compound & space group & theory & result \\
\hline
Li4PbCu3F12 & Im-3 & HSE06 hybrid DFT & theoretical smallest valence-to-conduction band separation at the same k-point 4.97 eV; theoretical band gap including spin-orbit coupling 4.89 eV \\
BaIr₂F₁₂ & P-1, No. 2 & HSE06 hybrid DFT & theoretical smallest valence-to-conduction band separation at the same k-point 2.06 eV \\